Calculated properties

TiMnFe4 in P-3m1, (10-12) surface by DFT-r2SCAN => E_vac − EF 4.0 eV
monoclinic Y2P4O13 in C2/c by DFT-HSE06 => calculated Eg^dir 7.37 eV
ScNb2O6 in P42/mnm, (110) surface by DFT-r2SCAN => surface energy 0.7 J m⁻²
orthorhombic PrYO3 in Pnma by r2SCAN+U => elastic shear modulus 66 GPa, Young's modulus 172 GPa
cubic Ba6ZrS8 in Fm-3m by DFT-r2SCAN => mean atomic volume 33 Å3/atom
tetragonal Ba2CaSbO5F in I4mm by DFT-r2SCAN => mean atomic volume 15 Å3/atom
tetragonal Ag2GaBS4 in I-4 by DFT-HSE06 => calculated band gap Eg 2.8 eV
hexagonal NbFeGe in P-62m by DFT-r2SCAN => mass per unit volume 8.36 g/cm³, energy above the convex hull of competing phases 19 meV per atom, E_coh per atom 5.34 eV/atom, electronic DOS g(EF) 0.52 per eV per atom